Calculated properties

| formula | symmetry | method | result | experimental value |
|---|---|---|---|---|
| Cs3RbSb2F10 | Amm2 | DFT (r2SCAN) | calculated density 4.607 g cm⁻³; average nearest-neighbor distance 2.285 Å; a-axis length 7.033 Å; cell length b 6.590 Å; lattice constant c 14.28 Å; average distance between Rb and its 5 nearest neighbours 2.844 Å | - |
| ZnAu2SiS4 | Pmn21 | DFT (r2SCAN) | calculated density 6.045 g cm⁻³; average nearest-neighbor distance 2.218 Å; a-axis length 7.429 Å; cell length b 7.087 Å; lattice constant c 6.424 Å; avg. NN distance at the Au site (4 neighbors) 2.608 Å | - |
| CdS | I4/m | hybrid DFT (HSE06) | calculated density 3.948 g cm⁻³; average nearest-neighbor distance 2.489 Å; a-axis length 10.72 Å; lattice constant c 4.228 Å; avg. NN distance at the S site (4 neighbors) 2.559 Å | CdS (greenockite, hexagonal, P63mc): density = 4.82 g/cm³ |
| Ru2TiAl3 | Amm2 | DFT (r2SCAN) | calculated density 6.430 g cm⁻³; average nearest-neighbor distance 2.590 Å; a-axis length 4.393 Å; cell length b 4.412 Å; lattice constant c 8.818 Å; average distance between Al and its 14 nearest neighbours 2.831 Å | - |
| Zr4Fe4AlGa | C2/m | DFT (r2SCAN) | calculated density 7.096 g cm⁻³; average nearest-neighbor distance 2.422 Å; a-axis length 8.673 Å; cell length b 5.148 Å; lattice constant c 8.128 Å; angle between the a and c axes of the conventional cell 117.9 deg | - |
| K2Ag2Cd2Se3S | P1 | DFT (r2SCAN) | calculated density 4.588 g cm⁻³; average nearest-neighbor distance 2.632 Å; a-axis length 5.701 Å; cell length b 7.049 Å; lattice constant c 7.339 Å; average distance between Se and its 3 nearest neighbours 2.633 Å | - |
| Ti3Cu2Al3 | P3m1 | DFT (r2SCAN) | calculated density 4.646 g cm⁻³; average nearest-neighbor distance 2.547 Å; a-axis length 4.282 Å; lattice constant c 7.917 Å; average distance from the Ti site to the atoms in its nearest-neighbour shell 2.852 Å | - |
| K2ZnZrS4 | P2/m | hybrid DFT (HSE06) | calculated density 3.291 g cm⁻³; average nearest-neighbor distance 2.683 Å; a-axis length 6.734 Å; cell length b 3.761 Å; lattice constant c 7.622 Å; angle between the a and c axes of the conventional cell 108.4 deg | - |
| CsInTe | P3m1 | DFT (r2SCAN) | calculated density 4.613 g cm⁻³; average nearest-neighbor distance 3.322 Å; a-axis length 4.738 Å; lattice constant c 6.948 Å; average distance between In and its 3 nearest neighbours 3.098 Å | - |
| HfZrMoCu | P4mm | DFT (r2SCAN) | calculated density 10.04 g cm⁻³; average nearest-neighbor distance 2.836 Å; a-axis length 3.350 Å; lattice constant c 6.330 Å; avg. NN distance at the Cu site (14 neighbors) 3.044 Å | - |
| Ta3Cu | P4/mmm | DFT (r2SCAN) | calculated density 15.28 g cm⁻³; average nearest-neighbor distance 2.766 Å; a-axis length 3.294 Å; lattice constant c 6.072 Å; avg. NN distance at the Cu site (8 neighbors) 2.751 Å | - |
| Ba2ZnO3 | Immm | hybrid DFT (HSE06) | calculated density 6.126 g cm⁻³; average nearest-neighbor distance 2.235 Å; a-axis length 3.724 Å; cell length b 4.276 Å; lattice constant c 13.21 Å; avg. NN distance at the Ba site (7 neighbors) 2.775 Å | - |